We ran HSE06 on Mg2Zn2Al (P4/mbm) (remark: doubtful: it includes the strain energy of another functional's geometry) and found that its formation energy is -0.01 eV/atom. When SrPbScBiO6 (R3) is calculated with PBEsol, the electron effective mass is 0.65 m_e. When the (010) surface of FeSeS (P21/c) (8.3 Å film) is calculated with HISS (remark: doubtful: the k-points may have missed a band edge, or a crossing of bands), the ionization potential is 6.02 eV. When an ultrathin sheet of ZrTeS4 is calculated with WC, the computed widest gap near the Fermi level is 1.271 eV and the computed gap between filled and empty levels is 1.271 eV. When CrAl12 (Im-3) is calculated with MACE-MPA-0 (machine-learned potential), the shear modulus (Hill average) is 41.06 GPa, the Young's modulus (Hill average) is 105.5 GPa, the elastic constant C11 is 131.1 GPa, the elastic constant C12 is 56.82 GPa, the elastic constant C44 is 43.90 GPa and the Poisson's ratio (Hill average) is 0.284. When In substituting for Sn in NiSnSb (R-3m) (12.5% In) is calculated with PBEsol, the density of states within about 0.4 eV of the Fermi level is 0.493 states/eV per atom. We ran HISS on a (001)-oriented surface of PbSn2S2Se (Cmc21) (8.8 Å thin film) (remark: doubtful: it includes the strain energy of another functional's geometry) and found that its surface energy is 0.09 J/m2. When Mg2Ga2Al3 (C2/m) is calculated with PBEsol, the volume is 18.2 Å³/atom. We ran HSE06 on MgRuCoGe (F-43m) and found that its density of states within about 0.2 eV of the Fermi level is 0.257 states/eV per atom and its mean Fermi velocity is 8.651 10⁵ m/s. When the Sr(Y) defect (site 1 of 2) in Y3Sc4N7 (R-3m) (substituted fraction x = 1/9) is calculated with PBEsol (remark: doubtful: it relaxed to a cell whose proportions differ from the given one's by over 8%), the substitution energy is 3.76 eV. We ran r²SCAN on VRu4Ge3 (I4/mmm) and found that its density of states within about 0.4 eV of the Fermi level is 0.364 states/eV per atom, its spin polarisation near the Fermi level is 55.01 % and its largest spin moment on one atom is 0.955 μB. When the Co(Ni) defect in LaSc2Ni (P4/mmm) (substituted fraction x = 1/8) is calculated with r²SCAN+rVV10, the substitution energy is 0.45 eV.